When a K_Sn center in romarchite (tin(II) oxide) (charge -1) is calculated with r2SCAN (remark: such values missed their lab check, which had only other elements), the average change in tin 3d binding energy from its perfect-crystal value for 4 atoms 3.6 Å from the defect center (initial-state approximation) is -0.07 eV, the average change in tin 3d binding energy from its perfect-crystal value for 4 atoms 3.7 Å from the defect center (initial-state approximation) is -0.38 eV and the average change in tin 3d binding energy from its perfect-crystal value for 3 atoms 3.8 Å from the defect center (initial-state approximation) is -0.36 eV.